{"compound": "W on Si's site near the interface of SiO2 on Si(001) (model 3)", "system": "1.4 Å into the amorphous SiO2 from interface 2, at a site bonded to 4 O", "method": "HSE06", "remark": "one site in one model; one charge is only metastable; includes a wider rearrangement of the stack; this method missed its lab check; includes rebonding", "charge transition level above the Si VBM for -1 → 0, at the fixed geometry of the initial charge state [eV]": 0.44, "structural relaxation energy after vertical charging, q = -1 to q = 0 [eV]": 1.42, "total mass-weighted displacement, 0/-1 [amu^½ Å]": 10.7}
{"compound": "a Si vacancy near the interface of Al2O3 on Si(001)", "system": "8.6 Å into the Si from interface 2, the lower (001) face of Si against Al2O3, at a site bonded to 4 Si", "method": "HSE06", "remark": "one site in one model; a broken-symmetry spin state; this method missed its lab check", "charge transition level above the Si VBM for +1 → 0, at the fixed geometry of the initial charge state [eV]": 0.35, "structural relaxation energy after vertical charging, q = +1 to q = 0 [eV]": 0.18, "charge transition level above the Si VBM for 0 → +1, at the fixed geometry of the initial charge state [eV]": 0.01, "structural relaxation energy after vertical charging, q = 0 to q = +1 [eV]": 0.15, "total mass-weighted displacement, +1/0 [amu^½ Å]": 2.3}